molybdenum (Im-3m, no. 229), substrate-free layer, 0.63 nm thick, parallel to the (100) plane, 4 atomic layers, with 10.1 F atoms/nm² adsorbed in an ordered layer on the top face, 300 K, current along [001] by RPBE on rescaled r2SCAN geometries (remark: not checked against measurements) -> ballistic conductance per width 6.97 G₀/nm, ballistic conductance per cross-sectional area 0.851 ×10¹⁵ S/m², ratio to the bulk's ballistic conductance per area 0.682, ratio to the bulk's conductivity (at the same constant relaxation time) 0.437